InSbTe (Pnma) (temperature: 600, bands: hse06, carriers: electrons, doping: 19) was studied in strained cells' levels (r2SCAN, without spin-orbit coupling), where its electron deformation potential equals 2.0 eV.
rhombohedral Bi2Te3 (R-3m) (temperature: 300, bands: hse06, carriers: electrons, doping: 19) was studied in strained cells' levels (r2SCAN, without spin-orbit coupling), where its electron deformation potential equals 4.1 eV.